- In_4 adsorbed on pristine β-Si$_3$N$_4$(0001), unreacted adsorbed state: r²SCAN+rVV10 (remark: this method missed its lab check; the surface is metastable, as it has a lower form) energy of the heaped or upright form less the flat-lying form 0.82 eV